Simulation summary

Q: What does rev-vdW-DF2 give for atomic I adsorbed on Si-terminated NbSi2(10-12) precovered with 9.1 Cl per nm² (1.53 nm² cell) (remark: the surface itself rearranges; the layer rearranges into a higher form than its reference, and a lower one may exist; the layer has a lower arrangement that the search missed; the search may have missed a lower arrangement of the layer; may include a further rebuilding of the surface)?
A: The shortest I–Si bond length between adsorbate and surface is 2.77 Å and the shortest I–Nb bond length between adsorbate and surface is 2.94 Å.